Formula; Case; Theory; Remark; Nearest N neighbour distance from the Mn solute [angstrom]; Nearest Mo neighbour distance from the Mn solute [angstrom]; net atomic charge of the Mn solute (Bader) [e]; m_Hirshfeld of the Mn solute [μ_B]; Voronoi cell volume of the Mn solute [Å³]
Mn segregant at the N-terminated Mo(110)/TiN(111) coincidence interface; most stable site, one solute atom per 0.98 nm², matched at 14:13 surface cells, rotated by 0.8°, TiN strained by 0.2% and -2.7%; r2SCAN; an idealized interface, with no sites tried inside the TiN; 2.09; 2.66; 0.80; 3.50; 13.4